Simulation summary

reaction Ru(EtCp)(dmpd)* → Ru(cyclo[C(CHCH3)CHCHCHCH])(dmpd)* + H* on Ru(10-11), dmpd: 2,4-dimethylpentadienyl / r2SCAN+rVV10//rev-vdW-DF2 (remark: the same calculation in rev-vdW-DF2 missed its lab check) / reaction barrier measured from the adsorbed reactant: 0.36 eV / apparent activation barrier, referenced to the gas-phase reactant: -1.93 eV
elementary step MoO(C<sub>2</sub>H<sub>4</sub>)Cl<sub>3</sub>* + * → MoOCl<sub>3</sub>* + C<sub>2</sub>H<sub>4</sub>* on Mo(110) / r2SCAN+rVV10//rev-vdW-DF2 (remark: the same calculation in rev-vdW-DF2 missed its lab check; only an estimate, as no saddle converged) / reaction barrier measured from the adsorbed reactant: 1.34 eV
reaction Rh(CH2CHCHCH2)(Cp)* → Rh(CH2CHCHCH2)* + (Cp)* on Rh(111) / rev-vdW-DF2 (remark: this method missed its lab check; the saddle has no imaginary mode on a rigid slab) / reaction barrier measured from the adsorbed reactant: 0.00 eV / apparent activation barrier, referenced to the gas-phase reactant: -2.83 eV
the reaction CH3* → CH2* + H* on Ir(211) / r2SCAN+rVV10//rev-vdW-DF2 (remark: the same calculation in rev-vdW-DF2 missed its lab check) / reaction barrier measured from the adsorbed reactant: 0.15 eV
MoSi<sub>2</sub>(10-11) surface reaction MoOBr<sub>4</sub>* → MoBr<sub>4</sub>* + O* (hexagonal crystal structure, Si-terminated slab) / RPBE//rev-vdW-DF2 (remark: the surface itself rearranges; only an estimate, as no saddle converged; further bonds break past the saddle) / reaction barrier measured from the adsorbed reactant: 0.37 eV